Computed values

Compound  Space group  System  Method  Remark  Result
W7Mo  Im-3m  -  PBEsol+DMFT  -  largest lasting magnetic moment of any d shell in the paramagnetic regime 0.072 μ_B; instantaneous d-shell moment (maximum over sites) 1.712 μ_B
orthorhombic Ca$_2$CuO$_3$  Immm, no. 71  Y$_\text{Ca}$ defect, 25% Y doping  r²SCAN  -  lattice parameter a 3.213 angstrom; unit cell dimension b 3.709 angstrom; lattice parameter c 12.60 angstrom; average distance from the dopant site to its 7 nearest neighbors 2.402 angstrom; volume change per atom 0.920 %
NbRhPt3  Cmcm  -  GGA-PBEsol  -  elastic Debye temperature θ$_D$ 354.2 K
monoclinic PtPdSi$_2$(010) surface  P2$_1$/m, no. 11  film 5.3 angstroms in thickness  r²SCAN  -  mean nearest-neighbour distance 2.383 angstrom; slab thickness between the outermost nuclei 3.400 angstrom; smallest interatomic separation 2.357 angstrom
MnFeS3  P21/m  (010) surface, 9.7 Å film  HSE  doubtful  work function Φ 5.61 eV
tetragonal CuHfP$_2$(100) surface  P4/nmm, no. 129  film 10.6 angstroms in thickness  N12  -  density of states within about 0.2 eV of the Fermi energy 0.348 states/eV per atom
orthorhombic CsRb$_3$Pd$_2$H$_4$  Amm2, no. 38  -  MACE-MPA-0 (machine-learned potential)  -  volume per atom 25.0 Å3/atom
cubic Cr$_{23}$C$_6$  Fm$\bar{3}$m, no. 225  Mo$_\text{Cr}$ defect (3-fold site), sublattice concentration 1/23  r²SCAN  -  density of states within about 0.4 eV of the Fermi energy 0.773 states/eV per atom
trigonal TaPtSSe$_3$  P3m1, no. 156  H$_\text{i}$ (q = 0) defect, 24 atoms per supercell  r2SCAN+rVV10  -  density of states within about 0.4 eV of the Fermi energy 0.308 states/eV per atom
orthorhombic ScIn$_2$AlN$_4$  Amm2, no. 38  Mg$_\text{Sc}$ defect, sublattice concentration 1/4  HISS  -  computed largest energy gap near the Fermi level 1.586 eV; computed energy gap between occupied and unoccupied states 1.030 eV; total spin moment per cell 1 μ_B; maximum atom-resolved spin moment 0.384 μ_B
Hf6Ir5Rh  P-1  neutral Ir vacancy (next to 8 Hf, 4 Ir and 2 Rh), 24-atom cell, from the pure elements  r²SCAN  -  defect formation energy 2.51 eV
Ruddlesden-Popper Ba$_2$SnO$_4$  -  Pd$_\text{Sn}$ defect, sublattice concentration 1/5  r²SCAN  doubtful: two programs disagree under PBEsol  ΔE$_{sub}$ 4.20 eV